DFT results

Crystal	Case	Functional	Remark	log10 of the reaction rate per free site in s⁻¹ from the gas phase at 1 Torr and 25 °C	log10 of the reaction rate per free site in s⁻¹ from the gas phase at 1 Torr and 250 °C	log10 of the reaction rate per free site in s⁻¹ from the gas phase at 1 Torr and 600 °C	log10(k/s⁻¹) for barrier crossing from the adsorbed state at 25 °C	log10(k/s⁻¹) for barrier crossing from the adsorbed state at 250 °C	log10(k/s⁻¹) for barrier crossing from the adsorbed state at 600 °C
α-cristobalite SiO₂(101) surface with 4.9 single silanols/nm²	etch step (*O)SiF2(CH3) + H2O(g) → *OH + SiF2(CH3)(OH)(g) (H2O breaking the last Si-O back bond), simulation cell of 1.63 nm²	transition-state theory on rev-vdW-DF2//r²SCAN+rVV10	r2SCAN+rVV10 missed its lab check on barriers	-12.1	-6.3	-3.1	-11.5	-1.6	3.6